formula & case & functional & remark & result \\
\hline
the reaction CH3NH* → CH3N* + H* on Al/Cu-terminated θ-CuAl2(101) & - & harmonic transition-state theory on RPBE//rev-vdW-DF2 & - & log10 of the forward rate constant in s⁻¹ (200 °C) 0.2; log10 of the forward rate constant in s⁻¹ (300 °C) 2.5; log10 of the forward rate constant in s⁻¹ (400 °C) 4.1; log10 of the backward rate constant in s⁻¹ (300 °C, per site at unit coverages) 2.2 \\
*SiH₂I₂ → *SiHI₂ + *H on NbSi₂(101̄2) (Si-terminated) & - & harmonic transition-state theory on optB88-vdW//rev-vdW-DF2 & the same calculation in rev-vdW-DF2 missed its lab check on barriers; an adsorbate has partly split; the barrier may be far too high, as the top wasn't joined to the reactant; it probably has a faster way to split; no saddle, as the path falls straight to the products; further bonds break past the saddle & log10 of the forward rate constant in s⁻¹ (200 °C) 7.9; log10 of the forward rate constant in s⁻¹ (300 °C) 8.7; log10 of the forward rate constant in s⁻¹ (400 °C) 9.3 \\
the reaction Ni(dmap)2* + H* → Ni(dmap)* + Hdmap* on Ni/Si-terminated NiSi(111) & Hdmap: 1-dimethylamino-2-propanol, dmap: 1-dimethylamino-2-propoxide & harmonic transition-state theory on r2SCAN+rVV10//rev-vdW-DF2 & the same calculation in rev-vdW-DF2 missed its lab check on barriers; the saddle is only one stage's, and another may be higher; the barrier may be far too high, as the path may not begin at the reactant's lowest pose; DFT didn't follow the whole path & log10 of the forward rate constant in s⁻¹ (200 °C, per site at unit coverages) -24.5; log10 of the forward rate constant in s⁻¹ (300 °C, per site at unit coverages) -18.0; log10 of the forward rate constant in s⁻¹ (400 °C, per site at unit coverages) -13.5 \\
decomposition of surface-bound Rh(cyclo-CCHCHCHCH)(CH₂CHCHCH₂) to adsorbed Rh(CH₂CHCHCH₂) and adsorbed cyclo-CCHCHCHCH on rhodium (211) & - & harmonic transition-state theory on r2SCAN+rVV10//rev-vdW-DF2 & the same calculation in rev-vdW-DF2 missed its lab check on barriers; an adsorbate's ring lies on the surface, and has nearly left its metal; no saddle, and the path may rise further; the slab's lower magnetic state isn't used & log10 of the forward rate constant in s⁻¹ (200 °C) 7.2; log10 of the forward rate constant in s⁻¹ (300 °C) 8.2; log10 of the forward rate constant in s⁻¹ (400 °C) 8.9 \\